When rhombohedral InScN<sub>2</sub> (space group R-3m, no. 166) (+2% (0001) biaxial strain, out-of-plane dimension fixed) is calculated with DFT-r2SCAN, the theoretical band gap is 2.16 eV.

We ran DFT-r2SCAN on tetragonal BiTh<sub>2</sub>N<sub>2</sub> (space group I4/mmm, no. 139) (2 GPa) and found that its theoretical band gap is 0.00 eV.

We ran DFT-PBE on orthorhombic FeAgO<sub>2</sub> (space group Cmcm, no. 63) (uniaxially strained by +3% along [100]) and found that its maximum distance from O to its first-shell neighbors is 2.098 Å and its avg. transverse strain ε<sub>T</sub> is -0.701 %.

When hexagonal V<sub>2</sub>ScN<sub>2</sub>Br (space group P-6m2, no. 187) (uniaxially strained by +3% along [1-100]) is calculated with DFT-PBEsol, the avg. transverse strain ε<sub>T</sub> is -0.488 %.